1. Rb<sub>2</sub>TiWN<sub>4</sub> (space group I-4), +2% isotropic strain within the (001) plane: HSE06 out-of-plane strain normal to (001) -1.741 %
2. Ta2Ir5RuGe4 (space group I4/mmm), +1.6% biaxial strain in the (001) plane: r²SCAN out-of-plane strain normal to (001) -1.412 %
3. Nb3B2 (space group P4/mbm), -1.2% biaxial strain in the (001) plane: r²SCAN out-of-plane strain normal to (001) 0.713 %
4. MoPt4 (space group I4/m), +1.2% biaxial strain in the (001) plane: r²SCAN out-of-plane strain normal to (001) -1.328 %
5. ordered K<sub>0.25</sub>Rb<sub>0.75</sub>LiTe (space group I4mm), -0.5% isotropic strain within the (001) plane: HSE06 out-of-plane strain normal to (001) 0.461 %
6. EuSrTi<sub>2</sub>O<sub>6</sub> (space group I-42m), -0.75% isotropic strain within the (001) plane: PBEsol out-of-plane strain normal to (001) 0.548 %
7. V<sub>2</sub>PdSi<sub>2</sub> (space group P4/mbm), -0.75% isotropic strain within the (001) plane: r²SCAN out-of-plane strain normal to (001) 0.952 %
8. Ti<sub>3</sub>Co<sub>5</sub>Al<sub>2</sub> (space group P4/mmm), +2.4% isotropic strain within the (001) plane: PBEsol out-of-plane strain normal to (001) -3.090 %
9. HfFe<sub>2</sub>B<sub>2</sub> (space group I4/mmm), +0.75% isotropic strain within the (001) plane: PBEsol out-of-plane strain normal to (001) -0.591 %
10. Co3Pd5 (space group P4/mmm), +3% biaxial strain in the (001) plane: PBEsol out-of-plane strain normal to (001) -3.740 %
11. Zr5TaGe4 (space group P4/m), -1% biaxial strain in the (001) plane: r²SCAN out-of-plane strain normal to (001) 0.820 %
12. Ta<sub>2</sub>NbMo<sub>3</sub> (space group I4/mmm), -2.25% isotropic strain within the (001) plane: r²SCAN out-of-plane strain normal to (001) 1.838 %
13. SrZnBiF (space group P4/nmm), +0.5% isotropic strain within the (001) plane: r²SCAN out-of-plane strain normal to (001) -0.552 %
14. L10 PtFe, +1.6% isotropic strain within the (001) plane: PBEsol (remark: not the ground state) out-of-plane strain normal to (001) -1.634 %
15. CaC<sub>2</sub> (space group I4/mmm), +4.5% isotropic strain within the (001) plane: PBEsol out-of-plane strain normal to (001) -0.610 %
16. FePd6Sb (space group P4/mmm), +1.5% biaxial strain in the (001) plane: PBEsol out-of-plane strain normal to (001) -1.959 %